DFT results

CsRbSn2I6 in P4/mmm was studied in PBE, where its heat of formation equals -1.04 eV per atom.
Within r²SCAN+D3(BJ), SnMoS4 in P-6m2 is found to have a heat of formation of -0.57 eV per atom.
A nanosheet of SnSSe was studied in RPBE, where its heat of formation equals -0.32 eV per atom.
Co3Ge2 in P-6m2 was studied in PET-OMat-S (machine-learned potential), where its heat of formation equals -0.10 eV per atom.
Ca2FeMoBi4 in P-4m2 was studied in PBE, where its heat of formation equals -0.10 eV per atom.
Within PBEsol, LaYCuS4 in I4mm is found to have a heat of formation of -1.55 eV per atom.
Within MACE-MPA-0 (machine-learned potential), NbV2Si6 in C222 is found to have a heat of formation of -0.50 eV per atom.
Within WC, NiMo in P-6m2 is found to have a heat of formation of 0.14 eV per atom.
Within rev-vdW-DF2, Ge8S3Se3Te2 in Pm is found to have a heat of formation of -0.23 eV per atom.
Within RPBE, yttrium(III) oxide (Y2O3) in R-3c (remark: doubtful: it includes the strain energy of another functional's geometry) is found to have a heat of formation of -3.38 eV per atom. In experiments on Y2O3 (cubic, Ia-3), the formation enthalpy is -455.4 kcal/mol, or -3.95 eV/atom (298 K).
Mg2C2O3S3 in C2 was studied in SevenNet-l3i5 (machine-learned potential), where its heat of formation equals -1.06 eV per atom.
CsTi2P2 in I4/mmm was studied in PBEsol, where its heat of formation equals -0.82 eV per atom.
Within PBE, K3GaP2 in C2/c is found to have a heat of formation of -0.39 eV per atom.
InCoF4 in P-43m was studied in PBEsol, where its heat of formation equals -1.67 eV per atom.
TaMnFe in Amm2 was studied in r2SCAN (remark: doubtful: it includes the strain energy of another functional's geometry), where its heat of formation equals 0.02 eV per atom.
Within r2SCAN, cubic lead zirconium oxide in Pm-3m (remark: doubtful: it includes the strain energy of another functional's geometry) is found to have a heat of formation of -2.71 eV per atom.
Within r2SCAN, WTiO4 in Pmmm is found to have a heat of formation of -2.62 eV per atom.
Within r2SCAN, Sc2Ge2S5 in P-3m1 (remark: doubtful: it includes the strain energy of another functional's geometry) is found to have a heat of formation of -1.26 eV per atom.
Within LDA, NaBrF in I4/mmm is found to have a heat of formation of -1.93 eV per atom.
MgIn2HfO6 in P-6m2 was studied in vdW-DF2 (remark: doubtful: it includes the strain energy of another functional's geometry), where its heat of formation equals -2.40 eV per atom.
YAlSe3 in Imma was studied in PW91 (remark: doubtful: it includes the strain energy of another functional's geometry), where its heat of formation equals -1.22 eV per atom.
Within PBE, LiPt2S3 in R-3m (remark: doubtful: it includes the strain energy of another functional's geometry) is found to have a heat of formation of -0.57 eV per atom.
Within SevenNet-0+D3(BJ) (machine-learned potential), BiIn3O6 in R3 is found to have a heat of formation of -1.57 eV per atom.
Y3NbO7 in Cmmm was studied in PBE, where its heat of formation equals -3.34 eV per atom.